DFT results

At the r2SCAN level, Ta2Si3As [P3_112] shows a volume per atom of 14.8 A^3/atom.